Calculated properties

dissociative electron capture by gaseous InCl3(PH3) to form the InCl3⁻ anion and neutral PH3 / B2GP-PLYP-D3(BJ)//ωB97X-D3(BJ) (remark: not checked against measurements) / thermochemical threshold E_th(0 K) -1.64 eV
gas-phase dissociative ionization e⁻ + ZnMe2(NHMe2) → ZnMe2 + HNMe2⁺ + 2 e⁻ / PBE0-D3(BJ)//ωB97X-D3(BJ) (remark: not checked against measurements) / thermochemical threshold E_th(0 K) 8.42 eV
gas-phase dissociative electron attachment e⁻ + SiF(OEt) → SiF⁻ + OEt / r2SCAN-D4//ωB97X-D3(BJ) (remark: not checked against measurements; a structure keeps a stray imaginary mode) / thermochemical threshold E_th(0 K) 3.69 eV
gas-phase ion-pair formation e⁻ + Rh(C5Me5)(cod) → Rh(C5Me5)⁻ + cod⁺ + e⁻, cod: 1,5-cyclooctadiene / PBE0-D3(BJ)//ωB97X-D3(BJ) (remark: not checked against measurements; the double hybrid and the other functionals disagree) / thermochemical threshold E_th(0 K) 11.57 eV
S⁺ + Cr + 2e⁻ channel in the electron ionization of gas-phase CrS / CCSD(T)//ωB97X-D3(BJ) (remark: not checked against measurements) / thermochemical threshold E_th(0 K) 13.41 eV
gas-phase dissociative ionization e⁻ + GaMe(vinyl) → GaMe + C2H3⁺ + 2 e⁻ / r2SCAN-D4//ωB97X-D3(BJ) (remark: not checked against measurements) / thermochemical threshold E_th(0 K) 10.52 eV
the gas-phase dissociative ionization e⁻ + Ru(allyl)(CO)3 → Ru(allyl)(CO)2⁺ + CO + 2 e⁻ / r2SCAN-D4//ωB97X-D3(BJ) (remark: not checked against measurements) / thermochemical threshold E_th(0 K) 8.73 eV
gas-phase dissociative ionization e⁻ + Nb(O)Me3 → NbMe3⁺ + O + 2 e⁻ / B2GP-PLYP-D3(BJ)//ωB97X-D3(BJ) (remark: not checked against measurements) / thermochemical threshold E_th(0 K) 14.62 eV
gas-phase dissociative ionization e⁻ + PH2Et → PH2⁺ + C2H5 + 2 e⁻ / ωB97M-V//ωB97X-D3(BJ) (remark: not checked against measurements) / thermochemical threshold E_th(0 K) 12.65 eV
the gas-phase ion-pair formation e⁻ + MoCl(OMe) → MoCl⁻ + OCH3⁺ (rearranged) + e⁻ / CCSD(T)//ωB97X-D3(BJ) (remark: not checked against measurements; a ground state's spin is unsure) / thermochemical threshold E_th(0 K) 9.58 eV
gas-phase ion-pair formation e⁻ + GaH2(OMe) → GaH(OMe)⁺ + H⁻ + e⁻ / CCSD(T)//ωB97X-D3(BJ) (remark: not checked against measurements) / thermochemical threshold E_th(0 K) 9.74 eV
Ru(PF3)4 + H⁺ + 2e⁻ channel in the electron ionization of gas-phase RuH(PF3)4 / ωB97M-V//ωB97X-D3(BJ) (remark: not checked against measurements) / thermochemical threshold E_th(0 K) 16.24 eV
dissociative electron attachment to gas-phase ScCl3(OH2) yielding Cl⁻ and ScCl2(OH2) / ωB97M-V//ωB97X-D3(BJ) (remark: not checked against measurements) / thermochemical threshold E_th(0 K) 1.54 eV
gas-phase reaction e + HfBr → Hf⁺ + Br + 2e / B2GP-PLYP-D3(BJ)//ωB97X-D3(BJ) (remark: not checked against measurements; includes a large, rough spin-orbit shift; spin-contaminated; an atom's spin-orbit lowering may be too small) / thermochemical threshold E_th(0 K) 10.90 eV
gas-phase dissociative ionization e⁻ + AsH2(NHMe) → AsH(NHMe) + H⁺ + 2 e⁻ / CCSD(T)//ωB97X-D3(BJ) (remark: not checked against measurements) / thermochemical threshold E_th(0 K) 16.51 eV
gas-phase dissociative electron attachment e⁻ + NbO(OMe) → Nb(OMe) + O⁻ / ωB97M-V//ωB97X-D3(BJ) (remark: not checked against measurements) / thermochemical threshold E_th(0 K) 5.94 eV